DFT results

Ga4Ag2PdBa [R-3m, #166] was studied in DFT (r2SCAN), where its width of the energy range where the principal components of Re ε differ in sign equals 0.00 eV and its average interband contribution to Im(ε) in the 800–2500 nm range equals 30.
Within DFT (r2SCAN), La2Ni3PdGa4 [P-4m2] is found to have a width of the energy range where the principal components of Re ε differ in sign of 0.00 eV and an average interband contribution to Im(ε) in the 800–2500 nm range of 39.
Within DFT (r2SCAN), Ba2Pt9Al16 [Immm] is found to have a width of the energy range where the principal components of Re ε differ in sign of 0.00 eV and an average interband contribution to Im(ε) in the 800–2500 nm range of 36.
Al3MgLa [I-4m2, #119] was studied in DFT (r2SCAN), where its width of the energy range where the principal components of Re ε differ in sign equals 0.00 eV and its average interband contribution to Im(ε) in the 800–2500 nm range equals 37.
Pt2Mg3 [C2/m, #12] was studied in DFT (r2SCAN), where its width of the energy range where the principal components of Re ε differ in sign equals 0.00 eV and its average interband contribution to Im(ε) in the 800–2500 nm range equals 55.
Y8GaTe4S3 [R-3m] was studied in r2SCAN+rVV10, where its width of the energy range where the principal components of Re ε differ in sign equals 0.20 eV and its average interband contribution to Im(ε) in the 800–2500 nm range equals 16.
NaLaPd2In4 [Amm2] was studied in DFT (r2SCAN), where its width of the energy range where the principal components of Re ε differ in sign equals 0.00 eV and its average interband contribution to Im(ε) in the 800–2500 nm range equals 39.
PtY2Ge6 [Amm2, #38] was studied in DFT (r2SCAN), where its width of the energy range where the principal components of Re ε differ in sign equals 0.00 eV and its average interband contribution to Im(ε) in the 800–2500 nm range equals 41.
Within DFT (r2SCAN), RuNiP [P4/nmm, #129] is found to have a width of the energy range where the principal components of Re ε differ in sign of 0.00 eV and an average interband contribution to Im(ε) in the 800–2500 nm range of 35.
Within DFT (r2SCAN), PtIr3Mg2Si4 [P-4m2, #115] is found to have a width of the energy range where the principal components of Re ε differ in sign of 0.00 eV and an average interband contribution to Im(ε) in the 800–2500 nm range of 38.
Within DFT (r2SCAN), La2ZnSi3 [P-6m2] is found to have a width of the energy range where the principal components of Re ε differ in sign of 0.00 eV and an average interband contribution to Im(ε) in the 800–2500 nm range of 38.
Within DFT (r2SCAN), Ga3Ni [Pnma, #62] is found to have a width of the energy range where the principal components of Re ε differ in sign of 0.00 eV and an average interband contribution to Im(ε) in the 800–2500 nm range of 39.
Ga3NiCa2 [Cm, #8] was studied in DFT (r2SCAN), where its width of the energy range where the principal components of Re ε differ in sign equals 0.00 eV and its average interband contribution to Im(ε) in the 800–2500 nm range equals 34.
SnNb3Ta4 [P4/mmm, #123] was studied in DFT (r2SCAN), where its width of the energy range where the principal components of Re ε differ in sign equals 0.00 eV and its average interband contribution to Im(ε) in the 800–2500 nm range equals 44.
Within DFT (r2SCAN), GaAu2Sr [R-3m, #166] is found to have a width of the energy range where the principal components of Re ε differ in sign of 0.00 eV and an average interband contribution to Im(ε) in the 800–2500 nm range of 13.
Sn4PdIr2 [R-3m, #166] was studied in DFT (r2SCAN), where its width of the energy range where the principal components of Re ε differ in sign equals 0.00 eV and its average interband contribution to Im(ε) in the 800–2500 nm range equals 29.